First-principles data

formula, space group, case, method, remark, result
Al₈SbAs₇, "F-43m, no. 216", "molybdenum at an interstitial site (Moᵢ), atomically ordered alloy", r2SCAN with HSE06 band edges, a lower state may be missing, zero phonon line (hole capture at charge 0) 0.97 eV; relaxation energy (hole capture at charge 0) 0.16 eV; mean phonon energy (hole capture at charge 0) 38 meV; lower bound on the Huang Rhys factor (hole capture at charge 0) 4.2; classical barrier to nonradiative capture (hole capture at charge 0) 1.03 eV; emission width at 300 K (hole capture at charge 0) 0.23 eV
InAlP₂, "P-4m2, no. 115", substitutional niobium on the aluminum site (Nb_Al), r2SCAN with HSE06 band edges, -, zero phonon line (electron capture at charge +1) 1.39 eV; relaxation energy (electron capture at charge +1) 0.13 eV; mean phonon energy (electron capture at charge +1) 35 meV; lower bound on the Huang Rhys factor (electron capture at charge +1) 3.9; classical barrier to nonradiative capture (electron capture at charge +1) 2.91 eV; emission width at 300 K (electron capture at charge +1) 0.21 eV
MgZn3Se4, P-43m, "interstitial Si, an ordered alloy", DD-RSH-CAM, a lower state may be missing; a charge may not be stable; this method missed its lab check on levels, zero phonon line (hole capture at charge +1) 2.01 eV; relaxation energy (hole capture at charge +1) 1.30 eV; mean phonon energy (hole capture at charge +1) 17 meV; lower bound on the Huang Rhys factor (hole capture at charge +1) 76.3; classical barrier to nonradiative capture (hole capture at charge +1) 0.10 eV; emission peak if radiative (hole capture at charge +1) 0.71 eV
Al₄Sb₃As, "P-43m, no. 215", "substitutional tin on the arsenic site (Sn_As), atomically ordered alloy", DD-RSH-CAM, this method missed its lab check on levels, zero phonon line (electron capture at charge 0) 1.13 eV